Computed values

| Crystal | System | Theory | Result |
|---|---|---|---|
| Ta(CH3)3I2 + Al(CH3)3 → Ta(CH3)4I + Al(CH3)2I ligand-exchange transition state in the gas phase | singlet reaction channel | ωB97X-D3(BJ) | d(Ta–I) of the breaking bond 2.75 Å; Mayer bond order for the Ta-I bond being cleaved 0.93; d(Al–C) of the breaking bond 1.98 Å; Mayer bond order for the Al-C bond being cleaved 0.98; length of the forming Ta–C bond 3.55 Å; Mayer bond order of the forming Ta-C bond 0.09 |
| gas-phase silyl group transfer between TaI5 and Si2Cl6 producing Ta(SiCl3)I4 and SiCl3I | - | ωB97X-D3(BJ) | length of the first reactant's tantalum–iodine bond undergoing reaction 2.61 Å; BO_Mayer(Ta–I) of the reacting bond in reactant 1 1.26; Hirshfeld charge q_Ta in reactant 1 0.34 e; reactive silicon–silicon bond length in the second reactant 2.31 Å; Mayer bond order of the reactive silicon–silicon bond in reactant 2 0.90; q(Si) (Hirshfeld, reacting atom of reactant 2) 0.24 e |